DFT results

triclinic AlCa₁₀NbO₅₀Si₁₀Ti₈ (#2) by DFT (r2SCAN) => Si–O nearest-neighbor distance 1.62 Å, Al–O nearest-neighbor distance 1.83 Å, Ti–O nearest-neighbor distance 1.85 Å, Nb–O nearest-neighbor distance 1.89 Å, Ca–O nearest-neighbor distance 2.26 Å
tetragonal F₅K₄Tl (#87) by r2SCAN+SOC => SOC-induced valence-band spin splitting 0.00 meV, coefficient α of the SOC-induced valence-band spin splitting 0.00 eV Å, spin splitting of the conduction band 0.00 meV, conduction-band spin-splitting coefficient α 0.00 eV Å